Ag$_{2}$PbZrCl$_{8}$ [P-1] was studied in r²SCAN+rVV10, where its calculated least direct gap with spin-orbit coupling equals 2.15 eV.